HSE06 gives cubic CaCdCo$_{4}$O$_{8}$ (F$\bar{4}$3m, #216) (under biaxial strain of +2% in the (001) plane) a calculated energy band gap of 3.58 eV.
LDA predicts that trigonal Al$_{3}$PAsSb (P3m1, #156) has an E$_{form}$ of -0.39 eV atom⁻¹.
r2SCAN gives hexagonal TiMoN$_{2}$ (P$\bar{6}$m2, #187) (under biaxial strain of -1.5% in the (0001) plane) a volume of 9.7 Å^3/atom.
PET-MAD-S 1.6+D3(BJ) (machine-learned potential) predicts that ferroelectric LiTaO3 (R3c) (-0.75% uniaxial strain along [11-20]) has a lowest q = 0 optical phonon frequency ν$_{opt}$ (minus sign if imaginary) of 147.9 1/cm.
SevenNet-l3i5 (machine-learned potential) gives orthorhombic LiGe$_{3}$P$_{3}$ (Pmc2$_{1}$, #26) an E$_{form}$ of -0.20 eV atom⁻¹.
PBE+U predicts that rhombohedral NaFe$_{5}$O$_{8}$ (R$\bar{3}$m, #166) has an E$_{form}$ of -1.71 eV atom⁻¹.
PET-OMat-S (machine-learned potential) gives orthorhombic PtNiGeSi (Pmn2$_{1}$, #31) (under biaxial strain of -1.2% in the (001) plane) an E$_{strain}$ of 2.949 meV/atom and a mean in-plane stress σ$_{∥}$ (positive = tensile) of -2.697 GPa.
r2SCAN predicts that monoclinic Au$_{3}$Cu$_{5}$Sn$_{8}$ (Pm, #6) (uniaxially strained by +3% along [001]) has a calculated energy band gap of 0.00 eV.
PBEsol gives the Ti-Ta-Mo-Al compound Ti2TaMoAl12 (P4/mmm) ([110], [001] shear strain component = +4.5%) a N(E) within ~0.4 eV of E$_{F}$ of 0.351 states/eV per atom, an E$_{strain}$ of 10.34 meV/atom and a τ of 4.764 GPa.
PBE+SOC predicts that Ti2SnMoS8 (C2/m) (+3.6% shear strain between [010] and [100]) has a calculated energy band gap of 0.00 eV.
PBEsol gives AlBiO4 (P3221) an E$_{form}$ of -1.54 eV atom⁻¹.
rev-vdW-DF2 gives hexagonal NiBNP (P$\bar{6}$m2, #187) (ε$_{biax}$ = +2.4% in the (0001) plane, all other strains zero) a N(E) within ~0.2 eV of E$_{F}$ of 0.569 states/eV per atom, an E$_{strain}$ of 26.40 meV/atom and a mean in-plane stress σ$_{∥}$ (positive = tensile) of 12.22 GPa.
PBE gives tetragonal La$_{2}$RuAlO$_{6}$ (P4/mmm, #123) (external pressure of 2.5 GPa) a calculated energy band gap of 0.00 eV.
HSE03 gives tetragonal ordered K$_{0.5}$Na$_{0.5}$MgAs (P4mm, #99) (ε$_{biax}$ = +3% in the (100) plane, all other strains zero) a calculated energy band gap of 1.27 eV.
MACE-MPA-0 (machine-learned potential) gives Heusler TaCo$_{2}$Sn (remark: doubtful: the cell is unstable against strain in DFT) a single-crystal elastic constant C11 of 195.2 GPa, a single-crystal elastic constant C12 of 199.3 GPa and a single-crystal elastic constant C44 of 91.71 GPa.
PBEsol gives hexagonal TaNi$_{6}$Ge$_{3}$Si$_{3}$ (P$\bar{6}$m2, #187) an E$_{form}$ of -0.43 eV atom⁻¹.